Computed values

Formula; Space group; Method; Unsigned longitudinal piezoelectric modulus d in the c direction [pC/N]
AlCuMg2S4; Pmn2_1; r2SCAN, for one domain at 0 K; 5.8
BiGaO3; R3c; PBEsol, for one domain at 0 K; 15.7
AlF6Na3; R3; r2SCAN, for one domain at 0 K; 24.6
Na2O4PRb; Pna2_1; r2SCAN, for one domain at 0 K; 6.0
AlCaLiMgS4; Pc; PBEsol, for one domain at 0 K; 94.1
Cr(IO3)(SeO3); P3; r2SCAN+U, for one domain at 0 K; 35.1
Cd3S2Se; Fdd2; r2SCAN+rVV10, for one domain at 0 K; 0.0
Al2N3Sc; Cmc2_1; r2SCAN, for one domain at 0 K; 19.9
BaO3Ti; Cmc2_1; r2SCAN, for one domain at 0 K; 12.2
Al2MgN4Ti; Pmn2_1; r2SCAN, for one domain at 0 K; 11.1
GaZr2NbO8; I-42m; r2SCAN, for one domain at 0 K; 0.0
F6Na2Ti; R3; r2SCAN, for one domain at 0 K; 6.2